{"compound": "MgCdAg₂Sc₂Te₆", "space_group": "#1", "method": "DFT-LDA", "remark": "doubtful: it includes the strain energy of another functional's geometry", "mixing energy relative to MgAgScTe₃ and CdAgScTe₃ in the Cm structure [meV per atom]": 0.283}